Simulation summary

Calculations on rhombohedral In6PAs4Sb (R3) (uniaxial strain ∥ [1-100]: +1%) with PBE yield a volume of 30.2 Å³/atom.